Computed values

r²SCAN+rVV10 predicts that the reaction O-SiH2(NEt2)* → O-SiH2(NHEt)* + CH2=CH2 (alkene elimination; following O-H* + SiH2(NEt2)2 → O-SiH2(NEt2)* + HNEt2; the grafted Si is bonded to one O of the surface) on α-cristobalite SiO₂(101) terminated by 4.9 non-geminal single silanol groups per nm² (in-plane supercell area 1.63 nm²) has a zero-point correction to the activation barrier of -0.15 eV and a zero-point energy correction to the reaction energy to the separated products of -0.14 eV.

GGA-PBEsol gives Hf-alloyed SrTiO₃ perovskite with 1 Hf on the Ti sublattice per 4 formula units (film orientation: (001), biaxial strain: +1%, SG: P1) (remark: not checked against measurements; for one orientation of the dopants) a softest optical mode frequency at Γ (20 atoms per cell, LO-TO splitting not included) of 48 1/cm and a highest long-wavelength optical phonon frequency (20-atom cell, no longitudinal-transverse splitting) of 820 1/cm.

r²SCAN predicts that Os_{Si} in β-N₄Si₃ (N↑ − N↓ equivalent to 1 μB at q = -3 and 2 μB at q = -4) (remark: one charge is never the lowest (negative U); the spin is unsure; an unsure charge correction; such energies were too low in their lab check) has a vertical photoionization energy for electron emission from charge state -4 of 1.75 eV and a vertical emission energy for radiative capture of a hole by the defect in charge state -4 of 3.24 eV.

ωB97M-V//ωB97X-D3(BJ) gives gaseous NiHI⁻ (anion of: hydridoiodonickel) a ground-state multiplicity of 2.

optB88-vdW//rev-vdW-DF2 gives the reaction 3 RhF6(g) + 17/4 Si2H6(g) → Rh3Si4(s) + 9/2 SiF4(g) + 51/4 H2(g) (remark: this method missed its lab check, putting depositions too far uphill) a ZPE-uncorrected reaction energy (electronic energies only) of -50.51 eV, a ΔrG at 200 °C, pi = 1 bar for every gas of -55.57 eV, a ΔrG at 300 °C, pi = 1 bar for every gas of -56.53 eV and a ΔrG at 400 °C, pi = 1 bar for every gas of -57.51 eV.

PBEsol on r²SCAN geometries gives an extra K atom in amorphous Si3N4 (charge +1, mean over cells) (remark: not checked against measurements; a learned potential made the glass; a saddle is unconfirmed; the guest binds to a flaw of the glass in some cells; a lower path may be missing) a barrier for 10 Å migration out of its deepest site of 5.09 eV.

r²SCAN+rVV10 gives one Cl2 molecule in fluorinated silicate glass (SiOF) containing 7 at.% F (Si₃₆F₈O₆₈ cell) (at the transition state in the bottleneck of one simulation cell, within a ring of 11 Si and 11 O, centered 2.14 Å from the nearest atom of the unperturbed glass, shortest contact Cl···O 2.73 Å) (remark: the glass is a bond-switching model) an overall charge on the molecule by Bader partitioning of 0.02 e, a molecular bond length of 1.972 Å, a displacement of the most displaced atom of the amorphous host of 2.07 Å, a strain energy of the glass network of 1.09 eV and a residual deformation energy of the host after guest removal of 0.31 eV.

r²SCAN gives an O atom (bonded to 1 In, 1 Ga and 1 Zn; 2.49 Å from the defect) at an O vacancy (charge +2; the missing O was bonded to 1 In and 2 Ga; nearest metals Ga at 2.1 Å, In at 2.4 Å, Ga at 2.5 Å, Ga at 3.2 Å and Ga at 3.4 Å) in a-In–Ga–Zn–O with cation ratio In:Ga:Zn = 1:2:1 (remark: not checked against measurements; a learned potential made the glass; without the cell's charged background, about 0.2 eV higher per unit of positive charge; with the core hole its sign may differ) an O 1s BE shift (initial state only) vs. mean O BE of the defect-free film of -0.20 eV and a defect-induced initial-state shift in the O 1s binding energy of the same atom of 0.36 eV.

r²SCAN ΔSCF on r²SCAN+rVV10 geometries predicts that a surface Ga atom (bonded to 3 O, and to O of the adsorbate; 1.3 Å below the adsorbate-free surface's top heavy atom) beside intact adsorbed hexafluoroacetylacetone (enol) on amorphous InGaZnO₄ bearing 6.9 OH groups per square nanometer (adsorbate coverage of 0.86 per nm²) (remark: its lab check passed, but had no case like this; one small patch, and a learned potential made the glass; the surface is metastable, as it has a lower form; its calibration, in a metal, may not carry over; at best metastable, as a reacted form is lower; a bond of the surface opens) has a binding energy Eb of the gallium 2p3/2 level with respect to the vacuum level of the surface without adsorbates (calibrated to one measured line) of 1122.58 eV.

r²SCAN + Landauer transport gives P at the Σ7 STGB (boundary plane (213̄0), tilt axis [0001]) in hcp Ru (occupying Ru lattice sites, 1.64 solutes per nm²) (remark: this method missed its lab check on pure metals' clean boundaries; the solute changed the boundary's structure; may not be converged) a solute contribution to the specific grain boundary resistance of 0.119 fΩ m², a RA product of 0.695 fΩ m², a 1 − T̄ (T̄ = mean electron transmission probability) of 50.5 % and a Landauer conductance per unit area of 0.7266 ×10¹⁵ S/m².

rev-vdW-DF2//r²SCAN+rVV10 gives the reaction pyrrole → NC4H4* + H* (by N-H scission) on amorphous HfO2 with 6.7 OH per nm² (1.19 nm² cell) (remark: r2SCAN+rVV10 missed its lab check on barriers; a higher saddle may lie on the way; an approximate top, which may be no true saddle; one patch of a glass that a learned potential made) an Ea from the adsorbed state of 0.53 eV and a transition-state energy referenced to the reactants at infinite separation of -0.17 eV.

PBE0-D3(BJ) gives the gas-phase reaction IrCp(CO)(NH3) → IrCp(CO) + NH3 (remark: not checked against measurements; a ground state's spin is unsure) a ΔH_diss(298 K) of the bond of 146.4 kJ/mol and a ΔrS(298 K, 1 bar) of 156 J/(mol K).